First-principles data

CsYVS4 (space group P21/m); r2SCAN+rVV10; mean Bader charge (Cs): 0.84 e; mean Bader charge (Y): 2.03 e; mean Bader charge (V): 1.54 e; mean Bader charge (S): -1.10 e
Na2UB2O7 (space group C2/c); r2SCAN with spin–orbit coupling; valence spin splitting: 0.00 meV; valence spin splitting coefficient α: 0.00 eV Å; conduction spin splitting: 0.00 meV; conduction spin splitting coefficient α: 0.00 eV Å
NbWSe4 (space group P-6m2); r2SCAN+rVV10; mean Bader basin volume (Nb): 13.5 Å³; mean Bader basin volume (W): 14.7 Å³; mean Bader basin volume (Se): 25.2 Å³
Rb3CrNp3Se8 (space group R-3m); r2SCAN+rVV10; field gradient Vzz (Rb): -6.11 ×10²¹ V/m²; field gradient's asymmetry (Rb): 0.21; quadrupole coupling size (Rb): 19.7 MHz; highest NQR line (Rb): 9.93 MHz; field gradient Vzz (Cr): -0.97 ×10²¹ V/m²; field gradient's asymmetry (Cr): 0.00
VO(PO4) (space group P42/mbc); r2SCAN; mean Bader basin volume (V): 7.0 Å³; mean Bader basin volume (P): 2.7 Å³; mean Bader basin volume (O): 15.9 Å³
BaNiScSe3 (space group P-1); r2SCAN+rVV10; mean Bader basin volume (Ba): 26.6 Å³; mean Bader basin volume (Ni): 13.4 Å³; mean Bader basin volume (Sc): 10.8 Å³; mean Bader basin volume (Se): 32.1 Å³
fcc Hf; r2SCAN; plasma frequency: 6.12 eV; rms Fermi velocity: 4.92 ×10⁵ m/s; resistivity times mean free path: 6.76 ×10⁻¹⁶ Ω m²
RhPd9Pt2 (space group P4/mmm); r2SCAN; elastic constant (C11): 251 GPa; elastic constant (C12): 177 GPa; elastic constant (C13): 172 GPa; elastic constant (C33): 251 GPa; elastic constant (C44): 91.1 GPa; elastic constant (C66): 96.2 GPa
La4RhTe2Se (space group P2/m); r2SCAN+rVV10; elastic constant (C44): 44.8 GPa; elastic constant (C55): 26.4 GPa; elastic constant (C66): 28.9 GPa; elastic constant (C15): 0.6 GPa; elastic constant (C25): 9.7 GPa; elastic constant (C35): 3.3 GPa
Ag5Sc2F12 (space group C2/m); r2SCAN; mean Bader basin volume (Ag): 18.8 Å³; mean Bader basin volume (Sc): 8.0 Å³; mean Bader basin volume (F): 12.4 Å³
TiAu6In (space group C2/m); r2SCAN; shear modulus: 28.9 GPa; Young's modulus: 81.1 GPa; Poisson ratio: 0.40; density: 15.8 g/cm³; hydrostatic bulk modulus: 139 GPa; universal anisotropy index: 1.3
Na2CrMoO4 (space group P2/m); HSE06; calculated least direct gap: 3.07 eV
Ba3Cu2Ag4 (space group C2/m); r2SCAN; absorption of a small sphere in water (400 to 700 nm): 30 μm²/μm³; absorption of a small sphere in water (700 to 1350 nm): 7.7 μm²/μm³
C28H28Br2N2O12 (space group P-1); HSE06; calculated least direct gap: 3.16 eV; calculated band gap with spin-orbit coupling: 3.07 eV
Sr4SbAsN (space group Cmcm); r2SCAN+rVV10; field gradient Vzz (Sb): -2.13 ×10²¹ V/m²; field gradient's asymmetry (Sb): 0.35; quadrupole coupling size (Sb): 27.9 MHz; highest NQR line (Sb): 8.18 MHz; field gradient Vzz (As): -1.97 ×10²¹ V/m²; field gradient's asymmetry (As): 0.22
NiGa(BO3)2 (space group P-1); HSE06; sizes of the largest moments within atomic spheres (Ni): 0.94 μB
Ta2NbRh (space group Ama2); r2SCAN; mean interband ε2 from 800 to 2500 nm: 60
CaPt4Ga2 (space group P42/mnm); r2SCAN; nearest neighbours (Pt–Ga): 2.53 Å; nearest neighbours (Ca–Ga): 3.01 Å
LiCuRuF6 (space group Pc); r2SCAN; magnetisation: 0.23 T
LaNi4Al (space group P-6m2); r2SCAN; energy of formation: -0.37 eV per atom [measured: LaNi4Al (P6/mmm): formation enthalpy = -246.8 kJ/mol (298 K)]
CsCdRhF6 (space group Imma); r2SCAN; field gradient Vzz (Cs): 0.62 ×10²¹ V/m²; field gradient's asymmetry (Cs): 0.53; quadrupole coupling size (Cs): 0.051 MHz; highest NQR line (Cs): 0.011 MHz; field gradient Vzz (Cd): -6.18 ×10²¹ V/m²; field gradient's asymmetry (Cd): 0.99
La3B2N4 (space group Immm); r2SCAN; plasma frequency: 2.45 eV; rms Fermi velocity: 5.28 ×10⁵ m/s; resistivity times mean free path: 45.0 ×10⁻¹⁶ Ω m²; lowest plasma frequency: 1.82 eV; highest plasma frequency: 2.94 eV; resistivity times mean free path along best axis: 32.5 ×10⁻¹⁶ Ω m²
TlIn3F10 (space group Pmma); r2SCAN shifted to the HSE06 gap; refractive index at long wavelengths: 1.60; electronic permittivity: 2.55; refractive index at 589 nm: 1.62; birefringence at long wavelengths: 0.002; birefringence at 589 nm: 0.001; Abbe number: 45
Mg5Al(OH)13·4H2O (space group P1); r2SCAN+rVV10; mean Bader charge (Mg): 1.76 e; mean Bader charge (Al): 2.59 e; mean Bader charge (O): -1.41 e; mean Bader charge (H): 0.60 e
Ni2CuAu (space group I-4m2); r2SCAN; calculated band gap: 0.00 eV
Au4In3Ga4 (space group Immm); r2SCAN; plasma frequency: 6.23 eV; rms Fermi velocity: 9.54 ×10⁵ m/s; resistivity times mean free path: 12.8 ×10⁻¹⁶ Ω m²; lowest plasma frequency: 5.40 eV; highest plasma frequency: 6.78 eV; resistivity times mean free path along best axis: 11.0 ×10⁻¹⁶ Ω m²
Ba3ScTi2O8 (space group P-3m1); r2SCAN+U; site moments (Sc): 0.15 μB; site moments (Ti): 0.23 μB
C10H8CdN6Se2 (space group P21/c); r2SCAN+rVV10; volume: 12.4 Å³ per atom
Mg2Zn5Ga3 (space group Ibam); r2SCAN; energy of formation: -0.04 eV per atom
Y4ScZn5 (space group P4/mmm); r2SCAN; shear modulus: 40.1 GPa; Young's modulus: 101 GPa; Poisson ratio: 0.26; density: 5.54 g/cm³; hydrostatic bulk modulus: 68.5 GPa; universal anisotropy index: 0.59
BaMgPd2 (space group R-3m); r2SCAN; absorption of a small sphere in water (400 to 700 nm): 26 μm²/μm³; absorption of a small sphere in water (700 to 1350 nm): 8.7 μm²/μm³
CsScP2S7 (space group C2); r2SCAN with spin–orbit coupling; valence spin splitting: 0.00 meV; conduction spin splitting: 0.00 meV